DFT results

Within GGA-PBE, MnPtTe2 (P-3m1) (+0.75% uniaxial strain along [11-20]) is found to have a lattice constant a of 4.280 Å, a lattice constant c of 5.548 Å, a density of 9.471 g/cm³, a mean distance to the nearest neighbour of 2.799 Å, a shortest distance from Mn to its first shell of neighbours of 2.774 Å and a longest distance from Mn to its first shell of neighbours of 2.826 Å.
Within GGA-PBEsol, TiZrS₄ (P4̄m2) (6 GPa) is found to have a volume of 18 Å³ per atom.
WMoSeSTe2 (P3m1) (+0.8% uniaxial strain along [11-20]) was studied in HSE, where its calculated band gap equals 1.0 eV.
HfSiC2 (P3m1) was studied in AM05, where its hole mass (harmonic mean over directions) equals 0.968 m_e.